Calculated properties

Formula; System; Theory; Remark; Energy penalty for substitutional occupancy by Re relative to its most stable state there [eV]; Relative energy of the substitutional Re–vacancy pair on Mo sites, referenced to the most stable Re state there [eV]; ΔE_int for Re (interstitial or interstitialcy, relative to the most stable Re state there) [eV]
Re diffusion along the coincidence interface of Mo(110) with β-Si3N4(0001); matched at 15:2 surface cells, rotated by 19.5°, Si3N4 strained by 3.6% and 1.5%; DFT (PBEsol); "the same calculation in r2SCAN missed its lab check; an idealized interface"; 0.00; 1.11; 1.02